First-principles data

HfWMn [Imma]; r2SCAN; elastic constant C44 89.2 GPa; elastic constant C55 69.9 GPa; elastic constant C66 80.6 GPa
pentaerythritol (C5H12O4); r2SCAN+rVV10; elastic constant C11 52.1 GPa; elastic constant C12 43.7 GPa; elastic constant C13 8.7 GPa; elastic constant C33 26.2 GPa; elastic constant C44 7.5 GPa; elastic constant C66 14.1 GPa
MgCdTe2 [Pmc21]; r2SCAN+rVV10; elastic constant C11 58.7 GPa; elastic constant C12 33.7 GPa; elastic constant C13 28.1 GPa; elastic constant C22 57.5 GPa; elastic constant C23 27.6 GPa; elastic constant C33 67.6 GPa
Zr2TaC2 [C2/c]; r2SCAN; elastic constant C11 408 GPa; elastic constant C12 89.4 GPa; elastic constant C13 125 GPa; elastic constant C22 311 GPa; elastic constant C23 95.0 GPa; elastic constant C33 392 GPa
AsTeS3 [P21/c]; r2SCAN+rVV10; elastic constant C44 0.5 GPa; elastic constant C55 14.4 GPa; elastic constant C66 6.0 GPa; elastic constant C15 4.4 GPa; elastic constant C25 2.3 GPa; elastic constant C35 -1.4 GPa
Nb2CrPt9 [P4/mmm]; r2SCAN; elastic constant C11 351 GPa; elastic constant C12 202 GPa; elastic constant C13 198 GPa; elastic constant C33 343 GPa; elastic constant C44 130 GPa; elastic constant C66 135 GPa
Ba2ScWO6 [R-3m]; r2SCAN+U; elastic constant C11 296 GPa; elastic constant C12 100 GPa; elastic constant C13 99.8 GPa; elastic constant C33 275 GPa; elastic constant C44 25.5 GPa; elastic constant C14 12.1 GPa
Zr3Co2Al5 [P4/mbm]; r2SCAN; elastic constant C11 244 GPa; elastic constant C12 76.4 GPa; elastic constant C13 84.4 GPa; elastic constant C33 248 GPa; elastic constant C44 111 GPa; elastic constant C66 72.8 GPa